DFT results

Task: estimate the r2SCAN meta-GGA result for the (211) face of cubic Ac3 Ga1 O1 (Pm-3m).
Answer: surface energy per unit area 0.69 J/m^2

Task: estimate the r2SCAN+rVV10 result for the (110) face of orthorhombic Ba1 Cu1 In1 S3 (Pmn21).
Answer: surface energy per unit area 0.50 J/m^2